Computed values

Within r2SCAN+rVV10, a free-standing (110) film of 4 cation layers cut from non-polar orthorhombic (Pbcn) HfO2 (indexed on a 4.9 × 5.7 × 5.2 Å cell, bare) (remark: not checked against measurements) is found to have an avg. bond length (cation layer no. 1 from the surface, top/bottom avg.) of 2.054 Å and an avg. bond length (cation layer no. 2 from the surface, top/bottom avg.) of 2.079 Å.
Within r2SCAN+rVV10, a Pca2_1 ZrO₂ (110) slab in vacuum (8 cation layers) (peroxide-type oxygen adsorption on both sides, 1 O per side per 37 Å² cell, polar c-axis) (remark: not checked against measurements) is found to have an avg. bond length (cation layer no. 1 from the surface, top/bottom avg.) of 2.102 Å, an avg. bond length (cation layer no. 2 from the surface, top/bottom avg.) of 2.154 Å, an avg. bond length (cation layer no. 3 from the surface, top/bottom avg.) of 2.150 Å and an avg. bond length (cation layer no. 4 from the surface, top/bottom avg.) of 2.141 Å.